Simulation summary

| Formula | Symmetry | Theory | Result |
|---|---|---|---|
| Tl3AsPo3 | R3m | r2SCAN+rVV10 | worst-axis resistivity scaling figure of merit ρ_0 × λ 688 ×10⁻¹⁶ Ω m² |
| La2Am | R-3m, rhombohedral | DFT (r2SCAN) | worst-axis resistivity scaling figure of merit ρ_0 × λ 23.8 ×10⁻¹⁶ Ω m²; spin polarization of the current -26 % |
| Hf2Ir2Au | P4/mbm, tetragonal | DFT (r2SCAN) | worst-axis resistivity scaling figure of merit ρ_0 × λ 18.5 ×10⁻¹⁶ Ω m² |
| La2Ag3GaAl4 | P-4m2, tetragonal | DFT (r2SCAN) | worst-axis resistivity scaling figure of merit ρ_0 × λ 26.3 ×10⁻¹⁶ Ω m² |
| WRh5Ga4 | P4/mmm, tetragonal | DFT (r2SCAN) | worst-axis resistivity scaling figure of merit ρ_0 × λ 16.5 ×10⁻¹⁶ Ω m² |
| Sr5Ir2Zn5 | C2/m | DFT (r2SCAN) | worst-axis resistivity scaling figure of merit ρ_0 × λ 41.6 ×10⁻¹⁶ Ω m² |
| Rh2BiSb | P-6m2, hexagonal | DFT (r2SCAN) | worst-axis resistivity scaling figure of merit ρ_0 × λ 13.8 ×10⁻¹⁶ Ω m² |
| LaPtAuGa2 | P4/nmm | DFT (r2SCAN) | worst-axis resistivity scaling figure of merit ρ_0 × λ 81.6 ×10⁻¹⁶ Ω m² |
| Y2Pd4GaSi3 | P-4m2 | DFT (r2SCAN) | worst-axis resistivity scaling figure of merit ρ_0 × λ 23.8 ×10⁻¹⁶ Ω m² |
| Co3Ta2S8 | Pbam, orthorhombic | DFT (r2SCAN) | worst-axis resistivity scaling figure of merit ρ_0 × λ 278 ×10⁻¹⁶ Ω m²; spin polarization of the current -100 % |
| MgHfIn2 | P4/mmm | DFT (r2SCAN) | worst-axis resistivity scaling figure of merit ρ_0 × λ 17.3 ×10⁻¹⁶ Ω m² |
| Zr3RhGa3Ge2 | P-62m | DFT (r2SCAN) | worst-axis resistivity scaling figure of merit ρ_0 × λ 28.9 ×10⁻¹⁶ Ω m²; spin polarization of the current -3 % |
| Y5Ge3O | P6_3/mcm, hexagonal | DFT (r2SCAN) | worst-axis resistivity scaling figure of merit ρ_0 × λ 57.8 ×10⁻¹⁶ Ω m² |
| La2Pd4InAs3 | P-4m2, tetragonal | DFT (r2SCAN) | worst-axis resistivity scaling figure of merit ρ_0 × λ 36.3 ×10⁻¹⁶ Ω m² |
| TiNiRhCu | Pmmm, orthorhombic | DFT (r2SCAN) | worst-axis resistivity scaling figure of merit ρ_0 × λ 37.1 ×10⁻¹⁶ Ω m² |
| Ti2Pd9Al | P4/mmm, tetragonal | DFT (r2SCAN) | worst-axis resistivity scaling figure of merit ρ_0 × λ 33.8 ×10⁻¹⁶ Ω m² |